Formula & Case & Functional & Remark & Result \\
\hline
a free-standing (111) film of 5 cation layers cut from polar orthorhombic (Pca21) ZrO2 & polar axis c, 1×2 cell, with 3 × (F⁻ added on the positive face and O replaced by F on the negative face) per 92 Å² cell & r2SCAN+rVV10 & not checked against measurements & mean bond length of fluorine with 2 cation neighbours on the negatively polarised face 2.18 Å; mean Bader charge on F atoms coordinated to 2 cations on the negatively poled surface -0.79 e; mean bond length of oxygen with 2 cation neighbours on the negatively polarised face 2.00 Å; mean Bader charge on O atoms coordinated to 2 cations on the negatively poled surface -1.27 e; mean bond length of oxygen with 3 cation neighbours on the negatively polarised face 2.16 Å; mean Bader charge on O atoms coordinated to 3 cations on the negatively poled surface -1.33 e \\
unsupported 4-cation-layer HfO2 (001) slab cleaved from the tetragonal P42/nmc phase & indexed with a = 3.6 Å, b = 3.6 Å, c = 5.2 Å, 2 × (O → 2 F) per 25 Å² surface cell on each side & r2SCAN+rVV10 & not checked against measurements; the film left that phase as it relaxed, and what it became depends on the search & mean d(M–F_2c) at the surface 2.12 Å; Bader partial charge averaged over surface fluorine atoms bridging 2 cations -0.73 e \\
substrate-free Hf0.5Zr0.5O2 film with a thickness of 6 cation layers, cut parallel to the (001) plane of the polar Pca21 crystal & c-axis polarization, plane-by-plane Hf/Zr alternation, 1 extra F⁻ on the + surface and as many extra H⁺ on the − surface per 26 Å² cell & r2SCAN+rVV10 & not checked against measurements & average bond length d_avg of F coordinated to 2 metal atoms at the surface with positive polarization charge 2.28 Å; average Bader charge of F_2c on the P+ surface -0.78 e; average bond length d_avg of O coordinated to 2 metal atoms at the surface with positive polarization charge 1.98 Å; average Bader charge of O_2c on the P+ surface -1.27 e; average bond length d_avg of O coordinated to 4 metal atoms at the surface with positive polarization charge 2.19 Å; average Bader charge of O_4c on the P+ surface -1.35 e \\